Computed values

When a defect pair of nitrogen on the arsenic site and oxygen on the arsenic site in ZB GaAs (charge +1, Cs symmetry, local vibrational mode: the 6th highest of 6) is calculated with DFT (r2SCAN) (remark: may lie within the host's longitudinal optical band), the harmonic wavenumber is 288 cm^-1.
When the band of the bend of OH bonded to Ga (one mode per cell) at the reacting site after the step O-H* + O-AlCl2* → (O)2AlCl* + HCl (earlier: AlCl3 monomer binds at O-H and loses Cl as HCl) on amorphous InGaZnO4 with 6.9 OH/nm² (1.2 nm² cell) is calculated with r2SCAN+rVV10 (remark: such values missed their lab check in r2SCAN+rVV10; one small patch, and a learned potential made the glass; other bonds also changed, which the equation doesn't show; the product may have lower forms), the harmonic wavenumber is 819 cm^-1 and the harmonic wavenumber ν̃ of the deuterated analogue (D instead of H) is 606 cm^-1.
We ran RPBE at r2SCAN's lattice on silicon on the germanium site in hexagonal GeO2 (charge 0, C2 symmetry, local vibrational mode: the 2nd highest of 10) (remark: its lab check passed, but had no case like this; may lie within the host's longitudinal optical band) and found that its harmonic wavenumber is 966 cm^-1.
When a gain peak (mostly the O-H stretch of hydrogen-bonded OH bonded to Si) in the infrared difference spectrum (after less before, reacting groups only, field normal to the surface, 20 cm-1 line width) of the step O-H* + (O)2MoCl3* → (O)3MoCl2* + HCl (earlier: MoCl5 binds at O-H and loses Cl as HCl, then the grafted group loses Cl as HCl to another O-H) on amorphous SiO2 with 4.1 OH/nm² (1.5 nm² cell) is calculated with r2SCAN+rVV10 (remark: such values missed their lab check in r2SCAN+rVV10; one small patch, and a learned potential made the glass; noisy force constants; the product may have lower forms), the harmonic wavenumber is 3654 cm^-1.